Simulation summary

Q: What does r²SCAN+rVV10 give for CrUS4 (P2/m, no. 10)?
A: The in-plane m_e* is 4.5 m0, the conduction-band density-of-states effective mass is 5.9 m0, the effective density of states in the conduction band at 300 K is 3.6e+20 cm⁻³, the energy separation to the next conduction band of the same spin is 0.02 eV, the separation between E_c↑ and E_c↓ is 0.57 eV and the effective mass of a hole (m*_h) is 18 m0.

Q: What does r²SCAN+U+rVV10 give for V3Cl8 (C2/m)?
A: The in-plane m_e* is 4.8 m0, the conduction-band density-of-states effective mass is 8.2 m0, the effective density of states in the conduction band at 300 K is 5.8e+20 cm⁻³, the energy separation to the next conduction band of the same spin is 0.15 eV, the separation between E_c↑ and E_c↓ is 1.74 eV and the effective mass of a hole (m*_h) is 12 m0.

Q: What does r²SCAN+rVV10 give for ErI3 (C2/m, no. 12)?
A: The in-plane m_e* is 0.71 m0, the conduction-band density-of-states effective mass is 1.0 m0, the effective density of states in the conduction band at 300 K is 2.5e+19 cm⁻³, the energy separation between the two lowest conduction bands is 0.26 eV, the effective mass of a hole (m*_h) is 1.3 m0 and the intralayer hole effective mass is 2.1 m0.

Q: What does r²SCAN+rVV10 give for KH2Br (Pmmn, no. 59)?
A: The in-plane m_e* is 0.53 m0, the conduction-band density-of-states effective mass is 0.63 m0, the effective density of states in the conduction band at 300 K is 1.3e+19 cm⁻³, the energy separation between the two lowest conduction bands is 0.00 eV, the effective mass of a hole (m*_h) is 2.9 m0 and the intralayer hole effective mass is 2.1 m0.

Task: estimate the r²SCAN+rVV10 result for ScSeCl (Pmmn).
Answer: in-plane m_e* 1.3 m0, conduction-band density-of-states effective mass 3.1 m0, effective density of states in the conduction band at 300 K 1.3e+20 cm⁻³, energy separation between the two lowest conduction bands 0.00 eV, effective mass of a hole (m*_h) 0.58 m0 and intralayer hole effective mass 0.39 m0

Task: estimate the r²SCAN+rVV10 result for AlSBr (Pca21).
Answer: in-plane m_e* 0.85 m0, conduction-band density-of-states effective mass 4.0 m0, effective density of states in the conduction band at 300 K 2e+20 cm⁻³, energy separation between the two lowest conduction bands 0.00 eV, effective mass of a hole (m*_h) 3.0 m0 and intralayer hole effective mass 3.0 m0